Computed values

compound	space group	system	method	remark	highest zone-center phonon frequency [cm⁻¹]
Sr2SiF8	C2/m	uniaxial [001] strain of +3%	PBEsol	without LO-TO splitting	786